MS1 gives a (11-20)-oriented GaAl3As2Sb2 surface in No. 156 (8.3 Å thick film) an ionization potential of 5.29 eV.